Crystal  Symmetry  Theory  Result
tetragonal Ce2OsPt3Si4  P-4m2, No. 115  DFT-r2SCAN  states at Fermi level with spin-orbit coupling 0.46 per eV per atom
tetragonal Hf2Ni9Ga  P4/mmm, No. 123  DFT-r2SCAN  states at Fermi level with spin-orbit coupling 0.39 per eV per atom
IrCuZn6  Pmm2  DFT-r2SCAN  states at Fermi level with spin-orbit coupling 0.28 per eV per atom; cohesive energy with spin-orbit coupling 2.55 eV/atom
EuPaN2  R-3m  DFT-r2SCAN  states at Fermi level with spin-orbit coupling 0.39 per eV per atom
Hf2CAs  P63/mmc  DFT-r2SCAN  states at Fermi level with spin-orbit coupling 0.46 per eV per atom
rhombohedral Cr6US8  R-3, No. 148  DFT-r2SCAN  states at Fermi level with spin-orbit coupling 0.26 per eV per atom
hexagonal La6NiSn2  P-62m, No. 189  DFT-r2SCAN  states at Fermi level with spin-orbit coupling 0.83 per eV per atom
rhombohedral La3Pd2Pt7  R-3m, No. 166  DFT-r2SCAN  states at Fermi level with spin-orbit coupling 0.70 per eV per atom
Zn11Sn  I41/amd  DFT-r2SCAN  states at Fermi level with spin-orbit coupling 0.21 per eV per atom
tetragonal La2MnIr4P3  P-4m2, No. 115  DFT-r2SCAN  states at Fermi level with spin-orbit coupling 0.50 per eV per atom; cohesive energy with spin-orbit coupling 5.67 eV/atom
Ni2SnS3  P-3m1  DFT-r2SCAN  states at Fermi level with spin-orbit coupling 0.30 per eV per atom
tetragonal RuIr6Cu  P4/mmm, No. 123  DFT-r2SCAN  states at Fermi level with spin-orbit coupling 1.01 per eV per atom; cohesive energy with spin-orbit coupling 6.01 eV/atom
tetragonal Pt5GaP  P4/mmm, No. 123  DFT-r2SCAN  states at Fermi level with spin-orbit coupling 0.14 per eV per atom
rhombohedral Ba7Ta2Nb4O21  R-3m, No. 166  DFT-r2SCAN  states at Fermi level with spin-orbit coupling 0.14 per eV per atom
Hf2NiAs  P21/m  DFT-r2SCAN  states at Fermi level with spin-orbit coupling 0.54 per eV per atom
HfFe4B2  P42/mnm  DFT-r2SCAN  states at Fermi level with spin-orbit coupling 0.50 per eV per atom; cohesive energy with spin-orbit coupling 5.57 eV/atom